Calculated properties

AgSnBi [F-43m, No. 216] by PET-OMat-S (machine-learned potential) → energy of formation 0.06 eV per atom
Lu3GaInN5 [Imm2, No. 44] by DFT (r2SCAN) → energy of formation -1.18 eV per atom